compound  symmetry  functional  remark  result  lab value
FeMg₁₄CaO₁₆  P4/mmm  r2SCAN+U  -  minimum magnesium–oxygen bond distance d_min 2.02 angstrom; minimum calcium–oxygen bond distance d_min 2.13 angstrom; minimum iron–oxygen bond distance d_min 2.13 angstrom  -
IrCrCl₆  C2  HSE06  -  magnitude of the largest Cr magnetic moment within atomic spheres 2.77 μ_B  -
Fr2MgH4  I4/mmm  r2SCAN  -  effective mass of electrons in the (001) plane 0.43 m_0; effective electron mass in the c direction 0.40 m_0  -
LiBrO₄·H₂O  C2/c  r2SCAN  -  bandgap pressure coefficient α_P 20.3 meV/GPa; calculated band-gap deformation potential dE_g/d ln V -0.56 eV; calculated hydrostatic deformation potential of the lowest direct gap (dE/d ln V) -0.64 eV; bulk modulus 27.5 GPa  -
GaZn₂Au₈  C2/m  r2SCAN  -  ΔE_f -0.13 eV/atom  -
trisodium arsenide  Fm3̄m  HSE06  -  calculated direct band gap 0.87 eV; calculated band gap with SOC 0.80 eV  -
La7PdCl12  P-1  r2SCAN+rVV10  -  effective valence band density of states (300 K) 9.1e+19 cm⁻³; energy separation to the next valence band of the same spin 0.03 eV; E_VBM − E_VBM(opposite spin) 0.09 eV  -
Tm2O3  Ia-3  r2SCAN  4f levels left out  bandgap pressure coefficient α_P 26.9 meV/GPa; calculated band-gap deformation potential dE_g/d ln V -4.47 eV; calculated hydrostatic deformation potential of the lowest direct gap (dE/d ln V) -4.63 eV; bulk modulus 166 GPa  bulk modulus 130 GPa (293 K)